Computed values

r2SCAN+rVV10 predicts that tricarbonyl(trimethylenemethane)ruthenium adsorbed on a full inhibitor layer of acetylacetone (enol) (bound by Hacac + OH* → C5H7O2* + H2O; 2.0 per nm²) on a-TiO2 with a surface OH coverage of 4.1 per nm² (1.46 nm² cell) (remark: one patch of a glass that a learned potential made) has a shortest C–H distance between the molecule and the surface (C in the molecule, H in the surface) of 2.51 Å, a precursor Ru height above the top non-hydrogen atom of the undisturbed layer of -0.3 Å and a net charge of the adsorbed molecule by Bader charge analysis of -0.01 e.